Within r²SCAN, orthorhombic NaW₂O₅(AsO₄) in P2₁2₁2₁ is found to have a mass density of 5.71 g/cc, a formation energy with respect to competing phases of -4 meV per atom and an E_coh of 5.55 eV atom⁻¹.
Within r2SCAN+rVV10, orthorhombic BiSbTe in Pnma is found to have a mass density of 7.67 g/cc, a formation energy with respect to competing phases of 64 meV per atom and an E_coh of 2.70 eV atom⁻¹.
monoclinic Cd₅O₂(PO₄)₂ in P2₁/c was studied in r2SCAN+rVV10, where its mass density equals 6.18 g/cc, its formation energy with respect to competing phases equals 44 meV per atom and its E_coh equals 4.32 eV atom⁻¹.
Within r2SCAN+rVV10, orthorhombic strontium pyrotantalate in Cmcm is found to have a mass density of 7.07 g/cc, a formation energy with respect to competing phases of -3 meV per atom and an E_coh of 7.06 eV atom⁻¹.
hexagonal TiMoN₂ in P6̄m2 was studied in r²SCAN, where its mass density equals 7.26 g/cc, its formation energy with respect to competing phases equals 77 meV per atom, its E_coh equals 6.14 eV atom⁻¹ and its N(E_F) equals 0.26 per eV per atom.
orthorhombic AgInTeSe in I2₁2₁2₁ was studied in r2SCAN+rVV10, where its mass density equals 5.86 g/cc, its formation energy with respect to competing phases equals 11 meV per atom and its E_coh equals 3.16 eV atom⁻¹.
Within r²SCAN, trigonal Ni₆Cd₂TlSn₂ in P3̄m1 is found to have a mass density of 9.42 g/cc, a formation energy with respect to competing phases of 48 meV per atom, an E_coh of 3.57 eV atom⁻¹ and a N(E_F) of 0.41 per eV per atom.
RuZn3 in P63/mmc was studied in r²SCAN, where its mass density equals 9.21 g/cc, its formation energy with respect to competing phases equals 39 meV per atom, its E_coh equals 2.81 eV atom⁻¹ and its N(E_F) equals 0.39 per eV per atom.
Within r²SCAN, Ti2IrO6 in P42/mnm is found to have a mass density of 6.71 g/cc, a formation energy with respect to competing phases of 84 meV per atom and an E_coh of 6.18 eV atom⁻¹.
Within r2SCAN+rVV10, monoclinic CaGeAs in P2₁/c is found to have a mass density of 4.30 g/cc, a formation energy with respect to competing phases of 88 meV per atom, an E_coh of 3.89 eV atom⁻¹ and a N(E_F) of 0.20 per eV per atom.
Within r2SCAN+rVV10, trigonal LiB₃₂N₃₂ in P3̄m1 is found to have a mass density of 2.35 g/cc, a formation energy with respect to competing phases of 22 meV per atom and an E_coh of 6.86 eV atom⁻¹.
triclinic La₁₇Se₂₄ in P1 was studied in r²SCAN, where its mass density equals 6.23 g/cc, its formation energy with respect to competing phases equals 12 meV per atom, its E_coh equals 5.43 eV atom⁻¹ and its N(E_F) equals 0.61 per eV per atom.
hexagonal NiPt₂Sb₃ in P6₃/mmc was studied in r²SCAN, where its mass density equals 11.48 g/cc, its formation energy with respect to competing phases equals 44 meV per atom, its E_coh equals 4.32 eV atom⁻¹ and its N(E_F) equals 0.49 per eV per atom.
Within r²SCAN, tetragonal Nb₃Pb in P4/nmm is found to have a mass density of 9.53 g/cc, an E_coh of 5.43 eV atom⁻¹ and a N(E_F) of 0.823 per eV per atom.
rhombohedral CuTaF₆ in R3̄ was studied in r²SCAN, where its mass density equals 5.32 g/cc, its formation energy with respect to competing phases equals 55 meV per atom and its E_coh equals 5.05 eV atom⁻¹.
Within r2SCAN+rVV10, tetragonal TlAgCd₂As₂Se₆ in I4̄2m is found to have a mass density of 5.93 g/cc, a formation energy with respect to competing phases of 16 meV per atom and an E_coh of 2.91 eV atom⁻¹.